First-principles data

gas-phase oxidative addition Ru(C2H5)Cp(CO) + HBr → RuH(C2H5)CpBr(CO) by transition-state theory with Eckart tunneling on PW6B95-D3(BJ)//ωB97X-D3(BJ) (remark: the same calculation in ωB97M-V missed its lab check on rates; may be far slower at low pressure) → log10 of the rate constant in cm³ molecule⁻¹ s⁻¹ (100 °C, high-pressure limit) -16.6, log10 of the rate constant in cm³ molecule⁻¹ s⁻¹ (200 °C, high-pressure limit) -15.8, log10 of the rate constant in cm³ molecule⁻¹ s⁻¹ (300 °C, high-pressure limit) -15.2, log10 of the rate constant in cm³ molecule⁻¹ s⁻¹ (400 °C, high-pressure limit) -14.8
the gas-phase ligand exchange NiCl2 + SiH2Cl2 → NiHCl + SiHCl3 by transition-state theory with Eckart tunneling on PBE0-D3(BJ)//ωB97X-D3(BJ) (ωB97X-V for some structures) (remark: not checked against measurements) → log10 of the rate constant in cm³ molecule⁻¹ s⁻¹ (100 °C, high-pressure limit) -18.8, log10 of the rate constant in cm³ molecule⁻¹ s⁻¹ (200 °C, high-pressure limit) -17.7, log10 of the rate constant in cm³ molecule⁻¹ s⁻¹ (300 °C, high-pressure limit) -17.0, log10 of the rate constant in cm³ molecule⁻¹ s⁻¹ (400 °C, high-pressure limit) -16.5
vapor-phase conversion of IrCl3 and SiH(CH3)3 into IrHCl2 and SiCl(CH3)3 by exchange of ligands by transition-state theory with Eckart tunneling on r2SCAN-D4//ωB97X-D3(BJ) (remark: not checked against measurements; in ωB97M-V at 300 °C it's limited by collisions, so only an upper bound; overstated, as the saddle lies below the reactants; strong spin-orbit coupling is left out) → log10 of the rate constant in cm³ molecule⁻¹ s⁻¹ (100 °C, high-pressure limit) -9.5, log10 of the rate constant in cm³ molecule⁻¹ s⁻¹ (200 °C, high-pressure limit) -9.5, log10 of the rate constant in cm³ molecule⁻¹ s⁻¹ (300 °C, high-pressure limit) -9.5, log10 of the rate constant in cm³ molecule⁻¹ s⁻¹ (400 °C, high-pressure limit) -9.4
the gas-phase protolysis Ta(N(CH3)2)5 + H2O2 → Ta(N(CH3)2)4(OOH) + HN(CH3)2 by transition-state theory with Eckart tunneling on PBE0-D3(BJ)//ωB97X-D3(BJ) (remark: the same calculation in ωB97M-V missed its lab check on rates; part of the path wasn't followed, so the barrier may be higher; overstated, as the saddle lies below the reactants) → log10 of the rate constant in cm³ molecule⁻¹ s⁻¹ (100 °C, high-pressure limit) -10.9, log10 of the rate constant in cm³ molecule⁻¹ s⁻¹ (200 °C, high-pressure limit) -11.8, log10 of the rate constant in cm³ molecule⁻¹ s⁻¹ (300 °C, high-pressure limit) -12.4, log10 of the rate constant in cm³ molecule⁻¹ s⁻¹ (400 °C, high-pressure limit) -12.8
the gas-phase abstraction Al(CH3CH(CH3)O)(CH3)2 + Br → Al(CH3CH(CH3)O)(CH2)(CH3) + HBr by transition-state theory with Eckart tunneling on PW6B95-D3(BJ)//ωB97X-D3(BJ) (remark: the pair may be trapped as a complex) → log10 of the rate constant in cm³ molecule⁻¹ s⁻¹ (100 °C, high-pressure limit) -17.1, log10 of the rate constant in cm³ molecule⁻¹ s⁻¹ (200 °C, high-pressure limit) -16.0, log10 of the rate constant in cm³ molecule⁻¹ s⁻¹ (300 °C, high-pressure limit) -15.2, log10 of the rate constant in cm³ molecule⁻¹ s⁻¹ (400 °C, high-pressure limit) -14.6
gas-phase protolysis Ni(CH2CHCH2)Cp + CH3SH → Ni(CH2CHCH2)(CH3S) + CpH by transition-state theory with Eckart tunneling on PW6B95-D3(BJ)//ωB97X-D3(BJ) (remark: the same calculation in ωB97M-V missed its lab check on rates; part of the path wasn't followed, so the barrier may be higher) → log10 of the rate constant in cm³ molecule⁻¹ s⁻¹ (100 °C, high-pressure limit) -23.5, log10 of the rate constant in cm³ molecule⁻¹ s⁻¹ (200 °C, high-pressure limit) -21.6, log10 of the rate constant in cm³ molecule⁻¹ s⁻¹ (300 °C, high-pressure limit) -20.4, log10 of the rate constant in cm³ molecule⁻¹ s⁻¹ (400 °C, high-pressure limit) -19.4
gas-phase reaction HfCp2Cl2 + Si(NH2)4 → Hf(NH2)CpCl2 + Si(NH2)3(cyclo[CHCHCHCHCH]), second reactant: a molecular model of an amino group; surface modeled: silicon nitride by transition-state theory with Eckart tunneling on ωB97M-V//ωB97X-D3(BJ) (remark: not checked against measurements; another of the model's groups binds in the highest saddle, which may lie too low) → log10 of the rate constant in cm³ molecule⁻¹ s⁻¹ (100 °C, high-pressure limit) -32.9, log10 of the rate constant in cm³ molecule⁻¹ s⁻¹ (200 °C, high-pressure limit) -29.6, log10 of the rate constant in cm³ molecule⁻¹ s⁻¹ (300 °C, high-pressure limit) -27.4, log10 of the rate constant in cm³ molecule⁻¹ s⁻¹ (400 °C, high-pressure limit) -25.8
gas-phase addition W((CH3)3CN)2(N(CH3)2)2 + H2 → WH((CH3)3CNH)((CH3)3CN)(N(CH3)2)2 by transition-state theory with Eckart tunneling on PBE0-D3(BJ)//ωB97X-D3(BJ) (remark: not checked against measurements; may be far slower at low pressure) → log10 of the rate constant in cm³ molecule⁻¹ s⁻¹ (100 °C, high-pressure limit) -31.0, log10 of the rate constant in cm³ molecule⁻¹ s⁻¹ (200 °C, high-pressure limit) -27.4, log10 of the rate constant in cm³ molecule⁻¹ s⁻¹ (300 °C, high-pressure limit) -24.8, log10 of the rate constant in cm³ molecule⁻¹ s⁻¹ (400 °C, high-pressure limit) -23.0